When Pd2CuAu2 intermetallic (space group C2/m) is calculated with r²SCAN, the real part ε1 of the complex permittivity for 633 nm light is -8.2 and the optical dielectric constant (imaginary part, 633 nm) is 17. We ran r²SCAN+rVV10 on C6H8Cl2N2Pt (space group P2/c) and found that its effective mass of holes in the c direction is 0.23 m_0 and its effective hole mass mh along the reciprocal axis a* is 18 m_0. When Ni2P (space group P-62m) is calculated with r²SCAN (remark: metallic, and in good metals electrons carry most of the heat), the electronic contribution to the thermal conductivity at 300 K (Wiedemann–Franz law) is 18 W m⁻¹ K⁻¹, the B/G is 4.92, the vl is 5.94 km/s, the shear-wave speed cs is 2.37 km/s, the average acoustic velocity is 2.69 km/s, the θ_Debye is 361 K and the theoretical minimum κL is 1.2 W m⁻¹ K⁻¹. We ran HSE on Rb2BiWO8P (space group Ibca) and found that its calculated band gap Eg is 5.3 eV. When Rb5AgPoO2 (space group P4/mmm) is calculated with r²SCAN + spin-orbit coupling, the r2SCAN gap with SOC is 1.37 eV. When Mg5In4 (space group I4/mmm) is calculated with r²SCAN (remark: metallic, and in good metals electrons carry most of the heat), the B/G is 3.11, the vl is 3.75 km/s, the shear-wave speed cs is 1.78 km/s, the average acoustic velocity is 2.00 km/s, the θ_Debye is 209 K and the theoretical minimum κL is 0.50 W m⁻¹ K⁻¹. We ran r²SCAN on ordered Hf0.5Ti0.5Fe2 (space group F-43m) and found that its net magnetization is 0.99 T and its spin polarization at EF is 4 %. We ran r²SCAN on MgSiAsP (space group I2_12_12_1) and found that its elastic stiffness constant C11 is 115 GPa, its elastic stiffness constant C12 is 49.2 GPa, its elastic stiffness constant C13 is 59.5 GPa, its elastic stiffness constant C22 is 118 GPa, its elastic stiffness constant C23 is 59.6 GPa and its elastic stiffness constant C33 is 82.2 GPa.